| formula | space group | case | theory | remark | result |
|---|---|---|---|---|---|
| RuAl (110) surface, bare before adsorption, with 4.0 × 10¹⁴ O atoms/cm² adsorbed | - | reaction O(g) → O(surface), 1.00 nm² cell | rev-vdW-DF2//r2SCAN+rVV10 | r2SCAN+rVV10 missed its lab check; r2SCAN+rVV10's magnetism here may be an artefact; this coverage is unstable against its neighbours, or a lower structure was missed | avg. reaction energy, zero to current coverage -6.24 eV |
| one F atom replacing one O atom in amorphous In-Ga-Zn oxide (In:Ga:Zn atomic ratio 1:1:4) | - | at an O site originally bonded to Ga at 1.84 Å, Zn at 1.99 Å, In at 2.18 Å, Zn at 2.25 Å, Fermi level at the conduction band minimum, against ½F2 and ½O2 | HSE06 (relaxed in HSE06) | a learned potential made the glass; not checked against measurements; one site in one model; in a larger cell the conduction band may take its electrons | E_f (q = -1) 0.09 eV |
| CH2CHCHO/Ru(0001) | - | - | detailed balance with unit sticking on RPBE//rev-vdW-DF2 | the same calculation in rev-vdW-DF2 missed its lab check on binding energies | log10 k_des(200 °C) in s⁻¹ 7.2; log10 k_des(300 °C) in s⁻¹ 9.1; log10 k_des(400 °C) in s⁻¹ 10.4 |
| adsorbate-free Si(001)-(2×1) strained biaxially by −3.0% in the surface plane | - | reaction P (second layer) + Si (top layer) → P (top layer) + Si (second layer) (direct exchange between the top two layers; the two bonded atoms swap places directly, with no adatom or vacancy to help), 2.22 nm² cell | rev-vdW-DF2//r2SCAN+rVV10 | not checked against measurements | activation energy 1.10 eV; barrier for the reverse reaction 1.67 eV |
| Rh3ScB | Pm-3m | r2SCAN structure | PBEsol | - | Sharvin conductance per unit area through the (001) plane 0.639 ×10¹⁵ S/m²; Sharvin conductance per unit area through the (110) plane 0.597 ×10¹⁵ S/m²; Sharvin conductance per unit area through the (111) plane 0.615 ×10¹⁵ S/m² |
| loss of one H atom from adsorbed (CH3)3CNH2 to the surface, forming (CH3)3CNH* and H*, on Si-terminated Mo5Si3(110) | - | - | r2SCAN+rVV10//rev-vdW-DF2 | the same calculation in rev-vdW-DF2 missed its lab check | barrier height from the adsorbed reactant to the transition state 0.79 eV; saddle-point energy with respect to the gaseous reactant -0.33 eV |
| hydroxylated (0001) surface of α-quartz SiO2 (geminal silanols, 9.7 OH/nm²) | - | ordered monolayer of the silanetriol C6H7F9O3Si (O-H* + R-Si(OH)3 → O-Si(OH)2R* + H2O, R = 1H,1H,2H,2H-perfluorohexyl), 2.44 molecules per nm², 1 per cell | r2SCAN+rVV10 on rev-vdW-DF2 geometries | this kind of calculation missed its lab check; such changes were mostly too negative; the silanes aren't cross-linked | vacuum level shift ΔE_vac on coating, excluding band bending 1.03 eV |
| non-crystalline Si3N4 with 4.3 surface NH2 and 4.3 surface NH per square nanometer | - | reaction [C2H4S2]H* + HfCl4 → [C2H4S2]HfCl3* + HCl at a full inhibitor layer of 1,2-ethanedithiol (bound by ethanedithiol + NH2* → C2H5S2* + NH3; 3.4 per nm²), less one molecule per cell,, 1.16 nm² cell | rev-vdW-DF2//r2SCAN+rVV10 | not checked against measurements; its edge-sharing tetrahedra may be unusually reactive; one patch of a glass that a learned potential made; the reference layer relaxed to a lower form; the slab has a lower form | E(adsorbed products) − E(separated reactants) -0.03 eV; reaction energy from the separated reactants to the separated products 0.45 eV |
| Sr-doped polar orthorhombic ZrO2 (Pca2₁) with Sr on 6.25% of cation sites and charge-compensating vacancies on 3.12% of O sites | - | (001) film at -2% biaxial strain, one quasi-random Zr30Sr2O62 cell, single domain, axis 1 the long one and 3 along the polarization as counted from fluorite | LDA | not checked against measurements | stiffness coefficient C44 83 GPa; stiffness coefficient C55 82 GPa; stiffness coefficient C66 112 GPa |
| HfCl4 adsorbed on a free sheet of graphene | - | coverage 0.77 per nm², intact | r2SCAN+rVV10 | - | adsorption-induced deformation energy of the surface 0.00 eV; adsorbate distortion energy 0.00 eV; adsorbate-surface interaction energy E_int at the adsorbed geometry -0.43 eV; change in nonlocal dispersion energy on adsorption -0.29 eV; ΔZPVE upon adsorption 0.01 eV; maximum adsorbate vibrational wavenumber (harmonic approximation) 397 cm^-1 |
| gaseous GeMe2(vinyl) | - | name: dimethyl(vinyl)germanium | ωB97M-V//ωB97X-D3(BJ) | not checked against measurements | vertical ionization potential 7.08 eV; IP_ad 6.17 eV; vertical electron affinity 0.65 eV; adiabatic electron affinity EA_ad 1.35 eV; anion vertical electron detachment energy (VEDE) 1.86 eV |
| splitting of adsorbed SiFI2 into adsorbed SiFI and one iodine adatom on the silicon-terminated (10-11) plane of hexagonal MoSi2 | - | - | RPBE//rev-vdW-DF2 | not checked against measurements; an adsorbate has partly split; the surface itself rearranges | Δ_rE for separately adsorbed species -0.58 eV |
| zinc telluride | F-43m | Cu replacing Zn at the coherent twin interface with (111) twin plane, a rotation twin, charge -1 | HSE06 on r2SCAN geometries | not checked against measurements | dopant segregation energy at the site closest to the fault plane, taken from the side of the polar fault with the lower dopant energy, negative values meaning segregation is favored 0.015 eV; dopant segregation energy at the most favorable site near the fault, taken from the side of the polar fault with the lower dopant energy, negative values meaning segregation is favored 0.008 eV |
| near-interfacial nitrogen vacancy in the Al2O3/GaN(0001) system | - | 3.5 Å into the GaN from interface 2, the N face, (000-1), of GaN against Al2O3, at a site bonded to 4 Ga | HSE06 | one site in one model | net spin moment, q = +1 0.00 μB; d(Ga–Ga), shortest across the vacancy in the +1 charge state 3.08 Å |
| single ruthenium adatom on a bare ZrN(100) surface | - | - | r2SCAN+rVV10 | the program warned about an electronic state | shortest interatomic distance to N at the equilibrium adsorption site (lowest in energy) 1.93 Å; adatom height at the lowest-energy site, relative to the outermost atom of the clean surface 1.66 Å; Bader partial charge at the energetically preferred site -0.78 e; adatom spin moment magnitude (Hirshfeld) at the preferred adsorption site 0.00 μB |
| SiOC(CH3)(CHC(CH3)(O))/NiSi(111) (Ni/Si termination) | - | - | r2SCAN+rVV10//rev-vdW-DF2 | the same calculation in rev-vdW-DF2 missed its lab check; the surface itself rearranges | energy of formation from CH4(g), H2O(g), SiH4(g) and H2(g) 3.39 eV |
| amorphous HfO2 surface bearing 6.7 OH groups per nm² | - | reaction GeH4 → GeH3* + H*, 1.19 nm² cell | r2SCAN+rVV10 | one patch of a glass that a learned potential made; the product is barely a minimum | d_Ge-O (new bond, product state) 1.83 Å; d_H-Hf (new bond, product state) 1.92 Å |
| hydrogenated amorphous silicon carbon nitride (SiCN:H) with 21 at.% H (model composition Si46N32C26H28) | - | reaction Si-H + NH3 → Si-NH2 + H2 of one molecule with one Si-H bond, at one 1.47 Å bond picked as typical, with the attacked Si bonded to 1 H, 2 N and 1 C, and the leaving H to 1 Si, in the product | r2SCAN+rVV10 | the glass is a bond-switching model | Si–N distance (attacked atom to the molecule's N) 1.72 Å |
| clean (110) facet of Mo | - | H2O adsorbed on a full inhibitor layer of acetic acid (bound by AcOH → C2H3O* + O* + ½ H2; 3.9 per nm²), 1.54 nm² cell | transition-state theory on rev-vdW-DF2//r2SCAN+rVV10 | r2SCAN+rVV10 missed its lab check on layers' densities and losses | Arrhenius activation energy of molecular desorption at 250 °C 0.33 eV; lg(k_des/s⁻¹), molecular desorption, T = 150 °C 11.1; lg(k_des/s⁻¹), molecular desorption, T = 250 °C 11.8; lg(k_des/s⁻¹), molecular desorption, T = 350 °C 12.3; lg(k_des/s⁻¹), molecular desorption, T = 450 °C 12.7 |
| gaseous In(NMe2)2 | - | name: bis(dimethylamido)indium | ωB97M-V//ωB97X-D3(BJ) | - | energy of the optimised anion relative to the vertically formed anion -0.39 eV |
| anatase cell of 8 TiO2 units with 1 of its titanium atoms replaced by hafnium | - | (101) film at -2% biaxial strain, space group Cm | DD-PBE0 on r2SCAN+rVV10 geometries | not checked against measurements | computed electronic band gap 3.67 eV |
| clean Cu(100) single-crystal surface | - | ordered monolayer of the thiol C12H23F3S (R-SH → RS* + ½ H2, R = 12,12,12-trifluorododecyl), 4.51 molecules per nm², 2 per cell | r2SCAN+rVV10 on rev-vdW-DF2 geometries | this kind of calculation missed its lab check; without the metal adatoms that real thiolates bind; such changes were mostly too negative | coating-induced work function change 0.23 eV |
| the gas-phase ion-pair formation e⁻ + BrF4 → BrF3⁺ + F⁻ + e⁻ | - | - | r2SCAN-D4//ωB97X-D3(BJ) | not checked against measurements | thermochemical onset at 0 K 10.03 eV |
| clean (110) facet of W | - | (cyclopentadienyl)tris(dimethylamido)hafnium adsorbed on a full inhibitor layer of HCOOH (bound by HCOOH → CHO2* + ½ H2; 7.4 per nm²), 1.48 nm² cell | transition-state theory on optB88-vdW//r2SCAN+rVV10 | not checked against measurements; with estimated vibrations | lg(k_des/s⁻¹), molecular desorption, T = 150 °C 11.2 |
| monoclinic (P21/c) ZrO2 with Er on 12.5% of the cation sites and compensating vacancies on 3.12% of the O sites | - | stress-free, one quasi-random Zr28Er4O62 cell | LDA | not checked against measurements | shortest pseudocubic lattice parameter 5.131 Å; intermediate axis length of the pseudocubic unit cell 5.184 Å; long-axis lattice parameter of the pseudocubic cell 5.272 Å |
| adsorbed AlH2(CH3) on Al/Co-terminated CoAl(110) | - | - | rev-vdW-DF2 | this method missed its lab check | adsorbate binding energy (negative = attractive) -3.70 eV; formation energy E_f with respect to solid aluminum and gaseous CH4 and H2 -2.11 eV |
| bare TiN(100) surface | - | F atom (in F5Mo; bonded to Mo) of the adsorbed product of the step MoF6 → MoF5* + F*, coverage 0.86 per nm² | r2SCAN+rVV10 | the program warned about the relaxation's electronic state; may be in another magnetic state; the product may have lower forms | d_F-Mo 1.89 Å; z − z(top heavy atom of the adsorbate-free surface) 4.0 Å |
| diamond-cubic germanium | - | Li interstitial defect, charge +1 | HSE06 | - | d(Li–Ge) for the 4 closest Ge atoms 2.54 Å; stretching force constant between lithium and each of its 4 nearest germanium atoms 2.1 eV/Å²; interatomic distance r between Li and its 5th–10th closest Ge atoms 2.86 Å; Li–Ge stretching force constant for the 5th to 10th nearest Ge atoms 0.8 eV/Å² |
| aqueous [Zn(C6H5O7)(OH)(H2O)]²⁻ | - | distorted trigonal bipyramidal, singlet, ligand bound by 1 alcohol OH and 2 carboxyl O, protonated at coordinated alcohol O; ligand, in any protonation state: citrate | ωB97M-V/SMD//B3LYP-D4 with no outer waters | - | min. WBI, Zn–O(ligand carboxyl) 0.13; Zn–O(ligand carboxyl) Wiberg bond order (max.) 0.14; Wiberg bond order from Zn to the ligand's alcohol OH 0.08; Zn–OH Wiberg bond index 0.25; Wiberg index of the zinc–water bond 0.08 |
| the gas-phase dissociative electron attachment e⁻ + ZnMe(NEt2) → Zn(NEt2) + CH3⁻ | - | - | PBE0-D3(BJ)//ωB97X-D3(BJ) | not checked against measurements | thermochemical onset at 0 K 3.26 eV |
| hydrolytic Si–N scission mediated by aqueous HF in a Si(NH2)2(OH)-NHSiH3 cluster representing silicon nitride | - | 3 further explicit waters, etchant at 1 mol/L, associative path | ωB97M-V/SMD//B3LYP-D4 | this method missed its lab check; the change with temperature is unreliable; probably overstates the barrier, as another protonated group would leave first; ωB97M-V's Si-N barriers are far below those from measured etch rates | Gibbs free energy barrier at 80 °C (largest rise from the reactants or any preceding minimum, including off-path minima) 59.2 kJ/mol; log₁₀(k_TST/s⁻¹) per bond (80 °C, [etchant] = 1 M) 4.1 |
| Al in place of one Ti atom 2.8 Å below the Si/Ti-terminated C54-TiSi2(131) surface | - | axes a < b < c | rev-vdW-DF2 | - | height h of Al above the top atoms of the bare surface -2.83 Å; off-centre displacement of the aluminum atom 0.03 Å; distance between Al and the closest Si atom 2.60 Å; distance between Al and the closest Ti atom 3.06 Å; partial charge on Al from Bader analysis 1.49 e; maximum host-atom displacement Δr_max 0.34 Å |